At the TASK level, CsCr5Se8 [C2/m] shows a total magnetic moment per atom of 1.1 Bohr magnetons per atom.

At the PBEsol level, Pb3Pt3Se5Te [P3m1] shows a volume of 23 Å³ per atom.

At the SevenNet-l3i5 (machine-learned potential) level, Zn2Au2LaIn [C2/m] shows a VRH shear modulus G of 12.42 GPa, a VRH Young's modulus of 35.30 GPa, a ν_H of 0.420, a longitudinal wave speed c_L in a polycrystal of 3.004 km/s, a transverse elastic wave velocity in the polycrystal of 1.113 km/s and a θ_D^el of 135.3 K.

According to HSE06, ordered Hg0.2Zn0.8S0.4Te0.6 [R3m] ((0001)-plane biaxial strain: +1%, cell clamped out of plane) has a calculated lowest direct band-gap energy E_dir of 0.314 eV.